Simulation summary

## CuHg(SeO3)2 [P21/c]
HSE results
computed energy band gap: 3.87 eV

## Y4B [P21/m]
r²SCAN results
ρ: 4.40 g cm⁻³
decomposition energy (negative if stable): 24 meV/atom
E_coh: 4.70 eV atom⁻¹
Fermi-level density of states: 0.77 per eV per atom

## ScGaN2 [Pna21]
r²SCAN results
V/N: 12.8 Å³ per atom

## Si3As4 [P-43m]
r2SCAN+rVV10 results
E_f: -0.06 eV atom⁻¹

## Co2Fe2VO6(PO4) [C2]
r2SCAN+U results
ρ: 4.24 g cm⁻³
decomposition energy (negative if stable): 32 meV/atom

## SrMn2As2 [Pnma]
r²SCAN results
shear modulus μ: 31 GPa
Young's modulus E: 79 GPa

## TaNb2Se5 [Cm]
r2SCAN+rVV10 results
V/N: 20.4 Å³ per atom

## PtTcO4 [I41md], (111) face
r²SCAN results
surface formation energy: 1.51 J/m^2

## CoPtBe2 [Fm-3m]
r²SCAN results
shear modulus μ: 118 GPa
Young's modulus E: 293 GPa

## V4C3 [I4/mmm]
r²SCAN results
net spin moment: 0.00 μB per atom

## TaNi3CuZn2Al [P4/nmm]
r²SCAN results
shear modulus μ: 61 GPa
Young's modulus E: 165 GPa

## cobalt metaborate (CoB2O4) [C2/c], double counting: following, bands: pbesol, kelvin: 600
PBEsol+DMFT at 600 K results
DMFT magnetic-ion character of the band-edge states (lesser of the two edge values, 0 if there is no gap or a broad band defines it): 87 %